When ErB2C (Pmma) is calculated with PBEsol, the spin polarization ratio near the Fermi energy is -74.73 % and the maximum spin magnetic moment on a single atom is 2.573 Bohr magnetons. We ran HSE06 on CoAu3 (Pm-3m) (remark: not the ground state; doubtful) and found that its spin polarization ratio near the Fermi energy is -18.33 %.